DFT results

Zr9Ta7N24 (zirconium tantalum nitride) (R3) by r²SCAN => heat of formation -1.53 eV atom⁻¹
La3GeTe2 (Fddd) by r2SCAN+rVV10 => heat of formation -1.66 eV atom⁻¹
Sc3TaO7 (scandium tantalum oxide) (C2221) by r²SCAN => heat of formation -3.56 eV atom⁻¹
N2S3O2 (C2/c) by r2SCAN+rVV10 => heat of formation -0.16 eV atom⁻¹
Y5ThO9 (yttrium thorium oxide) (C2/m) by r²SCAN => heat of formation -3.77 eV atom⁻¹
Cd2NF (I41/amd) by r2SCAN+rVV10 => heat of formation -0.72 eV atom⁻¹
Li4CdGe2TeS6 (Cc) by r2SCAN+rVV10 => heat of formation -0.95 eV atom⁻¹
Hf4ZnN2 (Cmcm) by r²SCAN => heat of formation -1.24 eV atom⁻¹
Ti3Cu2ZnAl6 (P4/mmm) by r2SCAN+rVV10 => heat of formation -0.42 eV atom⁻¹
CsLuO2 (cesium lutetium oxide) (R-3m) by r2SCAN+rVV10 => heat of formation -2.95 eV atom⁻¹
LiTi5N6 (lithium titanium nitride) (C2/m) by r²SCAN => heat of formation -1.83 eV atom⁻¹
intermetallic LaFe3 (Cmcm) by r²SCAN => heat of formation 0.22 eV atom⁻¹
ThHf2ZrN4 (thorium hafnium zirconium nitride) (R-3m) by r²SCAN => heat of formation -1.86 eV atom⁻¹
intermetallic CaNi2In2 (C2/m) by r²SCAN => heat of formation -0.29 eV atom⁻¹
Li2Pt2Ga3Si (lithium platinum gallium silicide) (P-4m2) by r²SCAN => heat of formation -0.58 eV atom⁻¹
Ruddlesden-Popper SrLa2Al2O7 by r²SCAN => heat of formation -3.51 eV atom⁻¹
indium monosulfide (I4/mmm) by r2SCAN+rVV10 => heat of formation -0.69 eV atom⁻¹ [measured: InS (Pnnm): formation enthalpy -33.6 kcal/mol (298 K, combustion calorimetry)]
BaAl2O(BO3)2 (P21/m) by r²SCAN => heat of formation -3.02 eV atom⁻¹
MgNiAs (magnesium nickel arsenide) (Pnma) by r2SCAN+rVV10 => heat of formation -0.50 eV atom⁻¹
HfMnSi (hafnium manganese silicide) (P-62m) by r²SCAN => heat of formation -0.72 eV atom⁻¹
intermetallic LiPd2Al (Fm-3m) by r²SCAN => heat of formation -0.81 eV atom⁻¹
Ta5Se2 (I4/mmm) by r2SCAN+rVV10 => heat of formation -0.46 eV atom⁻¹
BeNiAl4O8 (beryllium nickel aluminum oxide) (R-3m) by r2SCAN+U => heat of formation -3.05 eV atom⁻¹
intermetallic MgAuIn (F-43m) by GGA-PBEsol => heat of formation -0.41 eV atom⁻¹
InCrNbO7 (indium chromium niobium oxide) (P-3) by r2SCAN+rVV10 => heat of formation -2.13 eV atom⁻¹
intermetallic K2Pt7In2Sn6 (P-3m1) by r2SCAN+rVV10 => heat of formation -0.50 eV atom⁻¹
SrLaO2(O2) (Cm) by r²SCAN => heat of formation -2.53 eV atom⁻¹
Na2BiCu4O8 (sodium bismuth copper oxide) (Ibam) by r²SCAN => heat of formation -1.02 eV atom⁻¹
Al24SnGe4TcO48 (P2) by r²SCAN => heat of formation -2.94 eV atom⁻¹
TiAg2Al5 (P4/mmm) by r²SCAN => heat of formation -0.23 eV atom⁻¹
InAl2N3 (Cc) by r²SCAN => heat of formation -1.08 eV atom⁻¹
Zr4SiB2N2 (P-6m2) by r²SCAN => heat of formation -1.30 eV atom⁻¹